r2SCAN+rVV10 predicts that cation-substituted wurtzite AlN with 12.5 Mg and 12.5 Zr atoms per 100 cation sites and the dopants filling neighboring c-plane layers one at a time (stress-free, Al36Mg6Zr6N48 cell) (remark: this method missed its lab check) has an electromechanical coupling kt² of 5.8 %.
rev-vdW-DF2//r2SCAN+rVV10 gives the reaction O-H* + TaCl5 → O-TaCl4* + HCl (first ligand exchange) on hydroxylated α-Al2O3 substrate, (0001) face, bridging OH site density 15.3 nm⁻² (1.37 nm² cell) (remark: r2SCAN+rVV10 missed its lab check on barriers; a lower path may exist) an activation barrier (from an intermediate) of 0.81 eV, a transition-state energy (relative to the separated reactants) of -0.75 eV, a reverse barrier (from an intermediate) of 0.63 eV and an overall barrier (largest rise from any state to a later one, desorption included) of 0.89 eV.
LAK ΔSCF on r2SCAN geometries predicts that a Zn atom (neighbours O at 1.92, 2.00 and 2.12 Å; H at 1.63 Å; nearest metal Ga at 2.93 Å; 1.64 Å from the defect) at an O vacancy holding one H (charge -1; as H on metal; the missing O was bonded to 1 In, 1 Ga and 2 Zn; nearest metals Zn at 1.6 Å, In at 1.6 Å, Zn at 2.1 Å, Zn at 2.4 Å and Ga at 2.9 Å) in amorphous 1:1:4 indium-gallium-zinc oxide (remark: not checked against measurements; a learned potential made the glass; it may ionize in a larger cell; metals trap two of the electrons, and in HSE06 such forms are almost never as stable as charge +1; without the cell's charged background, about 0.2 eV higher per unit of positive charge) has a core-level Zn 2p binding-energy shift (relative to its element's mean in the defect-free film) of 0.62 eV.
harmonic transition-state theory on optB88-vdW//rev-vdW-DF2 gives the ligand-dissociation step Ir(cyclo[CH2CHCHCHCHCH])* ⟶ Ir* + cyclo[CH2CHCHCHCHCH]* at the Ir(211) surface (remark: the same calculation in rev-vdW-DF2 missed its lab check on barriers; a lower path, on which other bonds change too, may exist) a log10 of the forward rate constant in s⁻¹ (200 °C) of 3.4, a log10 of the forward rate constant in s⁻¹ (300 °C) of 5.1, a log10 of the forward rate constant in s⁻¹ (400 °C) of 6.3 and a log10 of the backward rate constant in s⁻¹ (300 °C, per site at unit coverages) of 5.5.
ωB97M-V//ωB97X-D3(BJ) predicts that the gas-phase dissociative electron attachment e⁻ + SeH(OtBu) → Se(OtBu) + H⁻ (remark: not checked against measurements) has a thermochemical threshold energy at 0 K of 2.13 eV.
r2SCAN+rVV10 on r2SCAN geometries gives one impact of a neutral 25 eV Cl atom on bare Si(100) p(2x2) slab with tilted dimers (incident along the normal, aimed at a point 0.1 Å from the highest Si atom, on a line that passes 0.10 Å from Si at the top and 1.82 Å from Si 1.4 Å below the top, slab at 0 K) (remark: not checked against measurements; one trajectory, not a mean) a lasting energy change (of the relaxed slab holding the Cl and whatever left it, at rest, over the untouched slab and the free projectile) of 3.47 eV.
GGA-PBEsol gives the jump of one solute Ir atom into a neighboring W vacancy in W [Im-3m, #229] (2.74 Å jump with fractional vector 0.5, 0.5, 0.5) (remark: not checked against measurements) an energy barrier of 1.14 eV.
r2SCAN+rVV10 predicts that H2 adsorbed on amorphous Si3N4 surface with 4.3 NH2 and 4.3 NH groups per nm² after MoO2Br2 reacts with N-H* to form N-MoO2Br* and release HBr (1.16 nm² cell) (remark: one patch of a glass that a learned potential made; the precursor's own reaction is doubtful; the slab has a lower form) has a change in the cell's dipole moment on adsorption (positive if its positive end points outward) of 0.00 e Å, a zero-point correction to the adsorption energy of 0.06 eV and a harmonic entropy of adsorption (250 °C, 1 bar) of -73 J/(mol K).
PBEsol on HSE06 geometries predicts that Sn on Ga's site next to interstitial O in InGaZnO4 [P2/m] (Ga and Zn ordered in rows, charge 0, spin 1/2, about C1 symmetry, nucleus: Zn with 5 O at 1.94 to 2.14 Å, 2.14 Å from the atom with the most spin, mean of 2 alike) (remark: this charge is never the stable one; the isotropic part lacks core polarization) has an isotropic ⁶⁷Zn hyperfine coupling a of -15.0 MHz and an axial ⁶⁷Zn hyperfine coupling b (A∥ = a + 2b) of 0.92 MHz.
r2SCAN+rVV10 predicts that an antipolar Pbca ZrO2 (001) slab in vacuum (6 cation layers) (indexed on a 10.1 × 5.3 × 5.1 Å cell, at -1.5% biaxial strain, bare) (remark: not checked against measurements) has a spacing between cation layers 1 and 2 (counted from the surface, mean of both faces) of 2.539 Å, a spacing between cation layers 2 and 3 (counted from the surface, mean of both faces) of 2.573 Å and a spacing between cation layers 3 and 4 (counted from the surface, mean of both faces) of 2.568 Å.
r²SCAN predicts that S substituting for Ti at the coincidence interface of C54 TiSi2(001) with Ti-terminated TiN(111) (most stable site, one solute atom per 1.38 nm², matched at 7:19 surface cells, rotated by 4.2°, TiN strained by -3.1% and -3.6%, with a the shortest axis and c the longest) (remark: an idealized interface, with no sites tried inside the TiN; may not be fully relaxed; the host has moments that may be an artifact; the interface was relaxed in a higher electronic state) has a shortest S-Si distance from the solute of 2.31 Å, a shortest S-Ti distance from the solute of 2.38 Å, a shortest S-N distance from the solute of 3.13 Å, a Bader charge of the S solute of -1.28 e, a Hirshfeld magnetic moment of the S solute of 0.00 μB and a Voronoi volume of the S solute of 17.0 Å³.
ωB97X-D3(BJ) predicts that the insertion channel of the gas-phase SiCl2 + ZnCl2 reaction leading to Zn(SiCl3)Cl has a Zn-Cl distance (broken bond, in the product) of 3.61 Å, a Zn-Cl Mayer bond order (broken bond, in the product) of 0.04, a Zn-Si distance (new bond in the product) of 2.33 Å, a Zn-Si Mayer bond order (new bond in the product) of 0.90, a Si-Cl distance (new bond in the product) of 2.04 Å and a Si-Cl Mayer bond order (new bond in the product) of 1.19.
rev-vdW-DF2//r2SCAN+rVV10 predicts that the reaction [C4H9S]* + Hf(NMe2)4 → NMe2* + [C4H9S]Hf(NMe2)3 (Hf(NMe2)4 = tetrakis(dimethylamido)hafnium) at a full inhibitor layer of butanethiol (bound by BuSH → C4H9S* + H*; 5.1 per nm²), less one molecule per cell, on bare (001) face of TiSi2 in the C54 structure (Strukturbericht notation) (1.57 nm² cell) (remark: not checked against measurements; from a constrained structure, not a true saddle; the slab has a lower form; the true top may be higher) has a transition-state energy (relative to the separated reactants) of 1.73 eV and an activation barrier (from the adsorbed state) of 2.30 eV.
HSE gives wurtzite AlN co-doped with Mg (8.33% of cation sites) and Ge (8.33% of cation sites) (stress-free, one quasi-random Al40Mg4Ge4N48 cell, single domain) (remark: not checked against measurements) an elastic constant C11 of 384 GPa, an elastic constant C12 of 135 GPa, an elastic constant C13 of 105 GPa, an elastic constant C33 of 357 GPa and an elastic constant C44 of 115 GPa.
PBEsol ΔSCF on r2SCAN+rVV10 geometries predicts that a surface N atom (bonded to 6 Zr; 2.3 Å below the surface's top heavy atom; one of 13 alike) of clean ZrN(100) (remark: its lab check passed, but had no case like this) has a core-level N 1s binding energy (from the Fermi level, calibrated to one measured line) of 397.70 eV and a core-level N 1s binding-energy shift (relative to the substrate's own line) of 0.20 eV.
optB86b-vdW predicts that a 6-layer stack of InSe in AbbA BccB CaaC AbbA BccB CaaC stacking (sites lettered from the bottom, anions in capitals) (remark: not checked against measurements) has a calculated band gap of 0.5 eV.
optB88-vdW//rev-vdW-DF2 predicts that the reaction CH3CH2CH2* → CH3CHCH2* + H* on Si-terminated IrSi(011) (axes b < a < c) (remark: not checked against measurements) has a reaction energy (each species adsorbed separately) of 0.54 eV.
r2SCAN+rVV10//rev-vdW-DF2 gives transfer of one H atom from adsorbed cyclo[CCHCHCHCH] to the surface, giving cyclo[CCCHCHCH]*, on the silicon-terminated (110) facet of Mo3Si (remark: not checked against measurements) a reaction energy (each species adsorbed separately) of 0.45 eV.
r2SCAN + SOC + Boltzmann transport with a constant relaxation time predicts that Ag2ScAl [Fm-3m, #225] (r2SCAN structure) (remark: the same calculation in r2SCAN missed its lab check on Hall coefficients for a constant mean free path) has an ordinary weak-field Hall coefficient at 295 K (negative if electron-like) of 0.210 ×10⁻¹⁰ m³/C.
HISS gives a S-on-O substitution in monoclinic HfO2 (on the O site with 3 Hf neighbours at a mean 2.08 Å, net spin 0 μB at charge +6 and 1 μB at charge +5, in a metastable form at charge +6) (remark: it has rearranged away from the named sites; the same atoms are lower as another defect; one charge is never the lowest (negative U); an unsure charge correction; one vibration describes it poorly; the host also self-traps holes; such barriers missed their lab check, and real ones can be far lower) a classical capture barrier from the configuration-coordinate curves (hole capture at charge +5) of 0.23 eV and a Marcus capture barrier (hole capture at charge +5) of 0.11 eV.
r2SCAN+rVV10 with HSE06 band edges gives an As-on-Zn substitution in cubic ZnTe (remark: a charge may not be stable; such peaks were too low in GaN) an emission peak if radiative (hole capture at charge 0) of 0.57 eV.
LC-ωPBE-D3(BJ)/SMD//B3LYP-D4 predicts that the aqueous cleavage of the Si-H bond of Si(NH2)3-H (a cluster model of hydrogen-rich nitride or polysilazane) by water (3 further explicit waters, in pure water, associative path) (remark: this method missed its lab check; probably overstates the barrier, as another protonated group would leave first) has a Gibbs energy barrier at 25 °C (largest rise from the reactants or any minimum reached first, even off the path) of 92.4 kJ/mol and a log10 of the Eyring rate per bond in s⁻¹ (25 °C, in pure water) of -3.4.
r²SCAN predicts that carbon at the Σ5 [001](310) symmetrical tilt grain boundary in fcc rhodium (1.09 solute atoms per nm²) (remark: this method missed its lab check) has a segregation energy from its most stable site in bulk Rh (negative if bound) (most stable site) of -0.87 eV.
ωB97M-V//ωB97X-D3(BJ) predicts that the gas-phase dissociative ionization e⁻ + TaF5(py) → TaF5 + pyridine⁺ + 2 e⁻ (py: pyridine) (remark: not checked against measurements) has a thermochemical threshold energy at 0 K of 10.59 eV.
RPBE-D3//r2SCAN+rVV10 gives atomic N adsorbed on GaN(0001), with NH2 on three in four of the top Ga atoms and NH3 on the rest (coverage 0.95 per nm², reacted: N2H2 (with NH2 from the surface, on Ga)) (remark: not checked against measurements; the slab has an unscreened polarization field; other products may be lower) a reactive adsorption energy from the gas (negative if exothermic) of -2.63 eV.
harmonic transition-state theory on optB88-vdW//rev-vdW-DF2 predicts that the reaction CH3CH(C)CH3* → CH3C(C)CH3* + H* on Al/Ni-terminated NiAl(110) (remark: the same calculation in rev-vdW-DF2 missed its lab check on barriers) has a log10 of the forward rate constant in s⁻¹ (200 °C) of 5.5, a log10 of the forward rate constant in s⁻¹ (300 °C) of 6.9, a log10 of the forward rate constant in s⁻¹ (400 °C) of 7.9 and a log10 of the backward rate constant in s⁻¹ (300 °C, per site at unit coverages) of 5.9.
r2SCAN ΔSCF on r2SCAN+rVV10 geometries gives a C atom (in C2H5O; bonded to 2 H, O and C) of reacted Si(OEt)4 (split into C6H15O3Si (on Al and Ru) and C2H5O (on Al and Ru)) on clean RuAl(110) (coverage 1.00 per nm²) (remark: its lab check passed, but had no case like this; other products may be lower) a core-level C 1s binding energy (from the Fermi level, calibrated to one measured line) of 285.96 eV.
harmonic transition-state theory on rev-vdW-DF2 predicts that the reaction SiO* → O* + Si* on Co/Si-terminated CoSi(100) (remark: this method missed its lab check on barriers) has a log10 of the forward rate constant in s⁻¹ (200 °C) of 6.7, a log10 of the forward rate constant in s⁻¹ (300 °C) of 7.8, a log10 of the forward rate constant in s⁻¹ (400 °C) of 8.6, a log10 of the backward rate constant in s⁻¹ (300 °C, per site at unit coverages) of 12.0 and a log10 of the reaction probability per collision from the gas (300 °C) of 0.0.
ωB97X-D3(BJ) gives gaseous BBrI2⁺ (doublet, rearranged, cation of: bromodiiodoborane) a harmonic wavenumber (mode 1 of 6 in ascending order) of 113 cm-1, a harmonic wavenumber (mode 2 of 6 in ascending order) of 120 cm-1, a harmonic wavenumber (mode 3 of 6 in ascending order) of 244 cm-1, a harmonic wavenumber (mode 4 of 6 in ascending order) of 296 cm-1, a harmonic wavenumber (mode 5 of 6 in ascending order) of 592 cm-1 and a harmonic wavenumber (mode 6 of 6 in ascending order) of 973 cm-1.
harmonic transition-state theory on RPBE//rev-vdW-DF2 predicts that Ru(PF3)5(a) → Ru(PF3)4(a) + PF3(a) on nitrogen-precovered ruthenium (0001) at 3.8 N nm⁻² (1.59 nm² cell) (remark: the barrier may be too high, as the path starts above the reactants' lowest state; further bonds break past the saddle; the reactant is unbound in this method, so this means little) has a log10 of the forward rate constant in s⁻¹ (200 °C) of -15.6, a log10 of the forward rate constant in s⁻¹ (300 °C) of -10.6 and a log10 of the forward rate constant in s⁻¹ (400 °C) of -7.2.
r2SCAN-D4//ωB97X-D3(BJ) predicts that gaseous Hf(NMe2)2(OiPr) (name: bis(dimethylamido)(isopropoxo)hafnium) (remark: not checked against measurements) has a vertical ionization energy of 5.73 eV, an adiabatic ionization energy of 5.40 eV, a vertical electron affinity of 0.05 eV, an adiabatic electron affinity of 0.08 eV and an anion vertical detachment energy of 0.28 eV.
rev-vdW-DF2 predicts that Hf(NH2)Cl4 adsorbed on the Hf/N-terminated HfN(100) surface (remark: the program warned about an electronic state) has a net Bader charge on the adsorbate of -1.12 e, a work function change on adsorption (one adsorbate per 1.03 nm²) of 1.62 eV and a highest harmonic wavenumber of the adsorbate of 3418 cm-1.